First-principles data

- diamond cubic Si in Fd-3m, Au on Si's site next to interstitial H, net spin 2 μB at charge 0 and 1 μB at charge -1: DD-r2SCAN (remark: the spin is unsure) mass-weighted atomic displacement between the relaxed 0 and -1 charge states 3.57 amu^½ Å, largest atom displacement on changing charge state, 0/-1 0.72 Å
- gallium nitride (GaN), scandium-for-gallium substitution neighboring a nitrogen vacancy (Sc_Ga–V_N), total magnetic moment 1 μB for q = +2 and 0 μB for q = +1: HISS mass-weighted atomic displacement between the relaxed +2 and +1 charge states 3.64 amu^½ Å, largest atom displacement on changing charge state, +2/+1 0.27 Å